Simulation summary

[r²SCAN] oxygen vacancy (V_O) in the vicinity of the HfO2/Ge(001) interface, 4.4 Å into the amorphous HfO2 from interface 2, the lower (001) face of Ge against HfO2, at a site bonded to 3 Hf, Fermi level at the VBM of Ge, against O2 molecules (remark: one site in one model; a lower structure may be missing; not checked against measurements): formation energy (q = +2) = 3.34 eV
[PBEsol on HSE06 geometries] hexagonal lanthanum oxide (P-3m1, no. 164), substitutional Zn on the La site, charge +2, spin 3/2, about C3v symmetry, nucleus: O with 1 Zn at 2.00 Å and 3 La at 2.43 to 2.61 Å, 3.13 Å from the atom with the most spin, mean of 3 alike (remark: a lower, rearranged state exists; the ground state is unsure): a_iso(¹⁷O) = -1.78 MHz, anisotropic ¹⁷O hyperfine coupling constant b (A∥ = a + 2b) = -3.29 MHz, oxygen-17 quadrupole coupling constant (QCC) = -2.15 MHz, integrated spin magnetization in the atom's Voronoi volume = 0.130 electrons
[r2SCAN+rVV10] one Cl atom on free-standing monolayer H-phase WS2 with the closest cross-face pair of S vacancies, where the atom lands: distance along the surface normal from the sheet mid-plane = 1.74 angstrom, Bader charge on Cl = -0.53 e, magnetic moment in the PAW sphere of Cl = 0.00 μB, distance d(Cl–W) from the guest Cl to the sheet's closest W = 2.44 angstrom, displacement of the most displaced sheet atom = 0.22 angstrom, total magnetic moment = 1 μB
[a mean-field microkinetic model on rev-vdW-DF2 (worse than guessing on published processes)] thermal ALD of TiSi2 on Si-terminated C49-TiSi2(021) (axes a < c < b) from TiCpCl3, then SiH2Cl2, doses: 10 Pa for 2 s then 100 Pa for 10 s, with 5 s purges (remark: this model missed its lab check; the model has no sink for the precursor's carbon, so any that stays limits growth; some by-products' volatility is assumed; saturation is unsure, as dense layers rebuild the surface; no growth of TiSi2, with solid TiCl3 favoured; that may be false, as this functional puts deposition too far uphill): net number of Si atoms deposited per unit area per cycle at 100 °C = 0.00 atoms/nm², net number of Ti atoms deposited per unit area per cycle at 100 °C = 0.00 atoms/nm²
[r2SCAN+rVV10//rev-vdW-DF2] atomic H adsorbed on Al/Ni-terminated NiAl(110) precovered with 3.0 Me-amd per nm², 1.64 nm² cell, Me-amd: N,N'-dimethylacetamidinate (remark: the same calculation in rev-vdW-DF2 missed its lab check on clean surfaces): formation energy relative to H2(g) = -0.59 eV
[HSE06 on r2SCAN geometries] amorphous gallium zinc oxide with an atomic Ga:Zn ratio of 1:5, O atom (bonded to 1 Ga and 2 Zn at 1.82 to 1.96 Å) (the higher in coupling of 2 such), defect-free, melt-quenched sample 7 (remark: such values missed their lab check; a learned potential made the glass): C_Q(¹⁷O) = 5.42 MHz
[DD-r2SCAN] monoclinic hafnium oxide (P21/c, no. 14), complex of substitutional W on the Hf site and an O-site vacancy, at the O site with 3 Hf neighbors (average distance 2.08 Å), spin moment 2 μB in the -2 charge state and 1 μB in the -3 charge state (remark: the spin is unsure; the host also self-traps holes; such values missed their lab check): free-to-bound emission linewidth at 0 K (hole capture in charge state -3) = 0.46 eV
[r2SCAN molecular dynamics] β-Si3N4(0001) with 6.0 NH2 and 6.0 NH per nm², after adding 2.7 HCl per nm², one impact of a neutral 25 eV Ar atom, incident along the normal, aimed at a point 0.1 Å from the highest Si atom, on a line that passes 1.66 Å from H 4.3 Å above the top and 1.73 Å from N 3.3 Å above the top, slab at 0 K, depths below the host's highest atom, negative above it (remark: the total energy wasn't well conserved; one trajectory, not a mean): PE gain (t = 37.7 fs) = 2.63 eV, PE gain (t = 44.3 fs) = 4.29 eV, PE gain (t = 54.4 fs) = 8.19 eV, PE gain (t = 71.3 fs) = 8.60 eV, PE gain (t = 137.3 fs) = 13.65 eV, PE gain (t = 242 fs) = 10.89 eV
[r2SCAN+rVV10] amorphous InGaZnO4 with 6.9 OH per nm², band of the symmetric N-C stretch of CH2 bonded to C and N (mixed with the N-Si stretch of SiH2 bonded to N and O; rock of CH3 bonded to C; the lower in wavenumber of 2 such; one mode per cell) at the reacting site before the step O-SiH2(NEt2)* + H2O → O-SiH2(OH)* + HNEt2 (earlier: SiH2(NEt2)2 binds at O-H and loses NEt2 as HNEt2), 1.2 nm² cell (remark: such values missed their lab check in r2SCAN+rVV10; one small patch, and a learned potential made the glass): vibrational frequency in the harmonic approximation = 662 cm-1
[rev-vdW-DF2] *CH2CCHC → *CHCCHC + *H over Ir(100) (remark: not checked against measurements): reaction energy at infinite separation of the adsorbed species = -0.61 eV
[optB88-vdW//rev-vdW-DF2] the reaction SiClCH2CHCH2* → CH2CHCH2* + SiCl* on Ni/Si-terminated NiSi(010) (axes b < a < c) (remark: the same calculation in rev-vdW-DF2 missed its lab check): ETS − EIS, with the adsorbed reactant as initial state = 1.06 eV
[PBE0-D3(BJ)//ωB97X-D3(BJ)] the gas-phase abstraction Ta(CH3)3Cl2 + Cl → Ta(CH2)(CH3)2Cl2 + HCl (remark: the same calculation in ωB97M-V missed its lab check on transition metals' reaction enthalpies): heat of reaction ΔH at 298 K = -30.4 kJ mol⁻¹
[r2SCAN+rVV10] slab of Pca2_1 Hf0.5Zr0.5O2(111) in contact on both sides with the (111) surface of short-circuited iridium electrodes, 6 cation planes thick, ordered alloy, fcc Ir strained to fit the film, abrupt single-domain model, polarization counted from cubic fluorite, polarized from bottom to top, with one O vacancy just above cation plane 1 from the bottom (by its place in the cubic fluorite), on a site that is threefold in the bulk, one per 45 Å², neutral cell (remark: not checked against measurements): net electrons gained by the bottom electrode's host atoms from the defect (QTAIM) = 0.91, number of electrons donated by the defect to the top electrode's own atoms (Bader analysis) = 0.00
[ωB97M-V/SMD//B3LYP-D4] transition state in the aqueous cleavage of the Ge-Ge bond of GeH2(GeH3)-GeH3 (a cluster model of germanium) by water, 1 further explicit water, in pure water, direct path with no adduct; at this point: Ge-O forms, Ge-Ge breaks and H transfer: Wiberg bond order between the central Ge and the leaving Ge = 0.39, IAO partial charge of the central Ge = 0.54 e, partial charge on the leaving germanium from intrinsic atomic orbital analysis = -0.24 e, Wiberg bond index of the forming Ge–O bond = 0.45
[rev-vdW-DF2 on r2SCAN+rVV10 geometries] a-MgSiO3, reaction Si-O + HCl → Si-Cl + H-O of one molecule with one Si-O bond, for cleavage of one typical Si–O bond of length 1.62 Å, Si center bound to 4 O, departing O bound to 1 Si and 2 Mg, angles at O of 97° and 129° to the bond (remark: the same calculation in r2SCAN+rVV10 missed its lab check on reaction energies; a learned potential made the glass; other bonds change too; the search is unsure in glasses with a metal; the molecule splits at another bond first): ΔE_rxn (vs. free molecule + empty glass, negative = favourable) = 2.37 eV
[PBEsol + harmonic transition-state theory on rescaled r2SCAN geometries and vibrations] orthorhombic dimolybdenum carbide (Pbcn, no. 60), migration of the S interstitial, kick-out configuration with S in place of C at the energy minimum, transport along the fastest axis [001], 1 bar S2 atmosphere, hypothetical dilute solution with no compound forming (remark: not checked against measurements; the lowest interstitial has a host atom off its site, which may take a high barrier to reach; in the undisturbed crystal it would dissolve less, bind to vacancies more strongly and perhaps move faster; one saddle of the network is mostly a move of host atoms, with an assumed prefactor; reaching this path from the most stable site may cost more): base-10 logarithm of the permeability in atoms per meter per second at 100 °C = -27.7, base-10 logarithm of the permeability in atoms per meter per second at 400 °C = -7.7, base-10 logarithm of the permeability in atoms per meter per second at 800 °C = 1.5